Computed values

Q: What does DFT (PBEsol) give for the (010) facet of Co$_3$NiCu$_3$ intermetallic (Imm2, orthorhombic) (3.5 Å thin film)?
A: The E$_{vac}$ − E$_F$ is 4.83 eV.